## PtNi2Cu3 (P3m1)
MACE-MPA-0 (machine-learned potential) results
lowest optical phonon at the zone centre (negative if imaginary): 49.65 cm⁻¹